Simulation summary

Within DFT-r2SCAN, an extra Sb atom in amorphous Si3N4 (charge 0, mean over cells' lowest sites) (remark: a learned potential made the glass; the guest binds to a flaw of the glass in some cells) is found to have a Bader charge of Sb of 0.62 e and a total spin moment M_tot of 1 μB.